compound, space group, system, functional, result
YVNO, P4/mmm, -, mTASK, calculated band gap 1.70 eV
Ni₅Pd, P4/mmm, -, r2SCAN+rVV10, density of states within about 0.2 eV of the Fermi level 1.272 states/eV per atom; spin polarisation near the Fermi level -76.62 %; largest spin moment on one atom 0.815 μB
Ta₂Hf₅, C2/m, in the unit cell of Ta₂Nb₅, r²SCAN, density of states within about 0.2 eV of the Fermi level 1.137 states/eV per atom
CaSbAsO₆, P312, -, GGA-PBEsol, volume 12.5 Å³/atom
CdSnO2, Pmn21, "+1.5% uniaxial strain along [010], other dimensions held", r2SCAN+rVV10, "energy relative to the unstrained cell 0.267 meV/atom; uniaxial stress, positive in tension 0.655 GPa"
Hf₆CoSe₂, P6̄2m, -, MACE-MPA-0 (machine-learned potential), lowest optical phonon at the zone centre (negative if imaginary) 67.33 cm⁻¹
VZnGa, P6₃/mmc, -, HSE, net magnetic moment 0.80 μB/atom
Rh₄CuAl₅, P4/mmm, "biaxially strained by +2.4% in the (001) plane, cell otherwise fixed", GGA-PBEsol, "energy relative to the unstrained cell 19.58 meV/atom; mean in-plane stress, positive in tension 9.548 GPa"
RhSn, C2/m, -, GGA-PBEsol, density of states within about 0.2 eV of the Fermi level 0.265 states/eV per atom; mean Fermi velocity 4.435 10⁵ m/s
Ba₂MgP₂, Cmc2₁, -, PET-MAD-S 1.6 (machine-learned potential), lowest optical phonon at the zone centre (negative if imaginary) 62.30 cm⁻¹
Sc₄Sb₂AsP, P3̄m1, -, LDA, density of states within about 0.2 eV of the Fermi level 0.294 states/eV per atom
In₄GaAs₃Sb₂, Imm2, +1.5% (010) biaxial strain, PET-OMat-S (machine-learned potential), volume 25.6 Å³/atom
CsKVF₂Br₄, I4̄m2, -, HSE, formation energy -2.07 eV/atom
Mn2FeAl3, P4/mmm, +2% biaxial strain in the (001) plane, GGA-PBEsol, volume 12.4 Å³/atom
Sc₂PSb, P6₃/mmc, -, HSE, density of states within about 0.2 eV of the Fermi level 0.171 states/eV per atom; shear modulus (Hill average) 52.89 GPa; Young's modulus (Hill average) 131.7 GPa; elastic constant C11 135.4 GPa; elastic constant C12 48.38 GPa; elastic constant C13 64.16 GPa
Pd₃Al, Pm3̄m, in the unit cell of Pd₃Sn, BEEF-vdW, density of states within about 0.2 eV of the Fermi level 0.875 states/eV per atom; mean Fermi velocity 3.170 10⁵ m/s; shear modulus (Hill average) 30.69 GPa; Young's modulus (Hill average) 81.93 GPa; elastic constant C11 104.6 GPa; elastic constant C12 71.76 GPa